Calculated properties

Crystal & Space group & Case & Theory & Remark & Specific surface energy [J/m²] & expt. \\
\hline
SnSi2 (110) surface & I4_1/amd, no. 141 & 8.7 Å thick film & PBE & doubtful: it includes the strain energy of another functional's geometry & 0.9 & - \\
rutile TiO2 & P42/mnm & (110) surface, 13.1 Å film & PET-OMAD-S+D3(BJ) (machine-learned potential) & - & 1.0 & TiO2 (rutile, P42/mnm): mean surface energy 2.2 J/m² (anhydrous surface) \\
lithium bismuthate (11-20) surface & R-3c, no. 167 & 5.4 Å thick film & LDA & - & 1.2 & - \\
ditantalum boride (001) surface & Pbcn, no. 60 & 11.3 Å thick film & PET-OMat-S (machine-learned potential) & - & 2.8 & - \\
SnGeTe2 (010) surface & Cm, no. 8 & 8.6 Å thick film & PBEsol & - & 0.3 & - \\
ZrVP (001) surface & Pnma, no. 62 & 11.7 Å thick film & PET-MAD-S 1.6 (machine-learned potential) & - & 2.4 & - \\
W2MoSiGe5 (001) surface & C2, no. 5 & 6.7 Å thick film & revTPSS & doubtful: it includes the strain energy of another functional's geometry & 1.8 & - \\
rutile-type ruthenium(IV) oxide (001) surface & - & 6.2 Å thick film & PBEsol & - & 2.0 & - \\
wurtzite zinc sulphide (11-20) surface & - & 7.6 Å thick film & PBE+D3 & doubtful: it includes the strain energy of another functional's geometry & 0.7 & - \\
InLiO (110) surface & P4/mmm, no. 123 & 10.4 Å thick film & PBE & - & 0.4 & - \\
WC-type niobium nitride (11-20) surface & P-6m2, no. 187 & 7.3 Å thick film & PBEsol & - & 3.2 & - \\
PdAu (10-10) surface & R-3m, no. 166 & 4.1 Å thick film & EAM (force field) & - & 1.4 & - \\
yttria (010) surface & Pbcn, no. 60 & 8.7 Å thick film & PET-MAD-S 1.6 (machine-learned potential) & - & 1.7 & Y2O3 (cubic, Ia-3): mean surface energy 1.66 J/m² (surface enthalpy) \\
ScSn3 (0001) surface & P6_3/mmc, no. 194 & 8.4 Å thick film & PET-OMAD-S (machine-learned potential) & - & 0.4 & - \\
AlCu & Pmmn & (001) surface, 20.7 Å film & PBE & - & 1.3 & - \\
rock salt quicklime (001) surface & - & 19.4 Å thick film & WC & doubtful: it includes the strain energy of another functional's geometry & 0.7 & CaO (Fm-3m): mean surface energy 1.37 J/m² (powder, 296 K, surface enthalpy from heat of solution, heat of dissolution) \\
InAu3O2 & R-3m & (0001) surface, 10.1 Å film & PBEsol & - & 0.2 & - \\
molybdenum (110) surface & Im-3m, no. 229 & 19.8 Å thick film & LDA & - & 3.4 & Mo (Im-3m): mean surface energy 2.6 J/m² \\
gamma-lithium aluminum oxide (001) surface & - & 14.1 Å thick film & PBE & doubtful: it includes the strain energy of another functional's geometry & 1.6 & - \\
zinc silicon nitride (11-20) surface & R3m, no. 160 & 9.3 Å thick film & PET-OMAD-S (machine-learned potential) & - & 1.1 & - \\
Ru2PtNi2Al5 (110) surface & P4/mmm, no. 123 & 6.4 Å thick film & PET-OMat-S (machine-learned potential) & - & 1.6 & - \\
CdHgAsI (11-20) surface & R3m, no. 160 & 6.9 Å thick film & PBE & - & 0.1 & - \\
β-zirconium monosilicide (010) surface & - & 14.8 Å thick film & LDA & doubtful: it includes the strain energy of another functional's geometry & 2.4 & - \\
InAlN2 (11-20) surface & P3m1, no. 156 & 9.9 Å thick film & PBE+D3 & doubtful: it includes the strain energy of another functional's geometry & 1.6 & - \\
KMo3S3 (0001) surface & P6_3/m, no. 176 & 10.9 Å thick film & PET-OMAD-S (machine-learned potential) & - & 1.0 & - \\
WMo2 (001) surface & Fmmm, no. 69 & 13.3 Å thick film & PBEsol & - & 3.1 & - \\
Ta2MoSi6 (001) surface & C222, no. 21 & 19.6 Å thick film & PBEsol & - & 2.5 & - \\
ZnCdSe2 (11-20) surface & R3m, no. 160 & 8.3 Å thick film & PBEsol & - & 0.3 & - \\
MgNi2Ga (110) surface & Fm-3m, no. 225 & 6.2 Å thick film & PBEsol & - & 1.4 & - \\
α-quartz germania (0001) surface & P3_221, no. 154 & 5.8 Å thick film & PBE & - & 1.6 & - \\
Sr3P4 & Fdd2 & (010) surface, 4.3 Å film & PET-OMat-S (machine-learned potential) & - & 0.5 & - \\
moganite (silica) & - & (001) surface plane, 3.4 Å thick film & non-SCC DFTB (tight binding) & - & 1.0 & SiO2 (amorphous, fused silica): mean surface energy 0.3 J/m² (approximate, solid-vapour) \\